Q: What does r2SCAN give for hexagonal Cu3Ta [P-6m2]?
A: The enthalpy of formation is 0.21 eV per atom.

Task: estimate the r2SCAN result for monoclinic ordered Nb2WSi1.5Ge0.5 [Cm].
Answer: enthalpy of formation -0.46 eV per atom

Q: What does r2SCAN give for monoclinic WTeO6 [P2/m]?
A: The enthalpy of formation is -1.62 eV per atom.

Q: What does r2SCAN give for tetragonal GaAuPdPt [P4mm]?
A: The enthalpy of formation is -0.43 eV per atom.

Task: estimate the PBEsol result for tetragonal Ni5Fe2Cr [I4/mmm] (remark: doubtful).
Answer: enthalpy of formation -0.02 eV per atom

Q: What does PET-OMat-S (machine-learned potential) give for monoclinic MgZr4 [C2/m]?
A: The enthalpy of formation is 0.06 eV per atom.

Q: What does r2SCAN give for orthorhombic Au2PbSiS4 [I222]?
A: The enthalpy of formation is -0.47 eV per atom.

Q: What does RPA@r2SCAN give for trigonal GaAgO2 [P3m1]?
A: The enthalpy of formation is -1.38 eV per atom.

Task: estimate the PBEsol result for MgCoPtIn [P4/mmm].
Answer: enthalpy of formation -0.28 eV per atom

Q: What does PBEsol give for tetragonal RhMn4Ta5 [P4/mmm]?
A: The enthalpy of formation is -0.28 eV per atom.

Q: What does PET-OMat-S (machine-learned potential) give for Lu4GeAsSe2 [P2/m]?
A: The enthalpy of formation is -1.47 eV per atom.

Q: What does PBEsol give for cubic BiSc3N [Pm-3m]?
A: The enthalpy of formation is -1.12 eV per atom.

Task: estimate the r2SCAN+rVV10 result for trigonal InSb4Se7 [P-3m1].
Answer: enthalpy of formation -0.31 eV per atom

Q: What does LDA give for HfFe4Zn2Ge [P4/mmm] (remark: doubtful: it includes the strain energy of another functional's geometry)?
A: The enthalpy of formation is -0.07 eV per atom.

Q: What does MACE-MPA-0 (machine-learned potential) give for cubic CdCu4Zr [F-43m]?
A: The enthalpy of formation is -0.15 eV per atom.

Q: What does r2SCAN give for hexagonal Al2PtSc6 [P-62m]?
A: The enthalpy of formation is -0.56 eV per atom.